DFT results

NbPdGe in P-62m, hexagonal | DFT-HSE06 | E_f -0.58 eV/atom
Ba2MgF6 in P-3m1, trigonal | WC | average electron effective mass 0.80 mₑ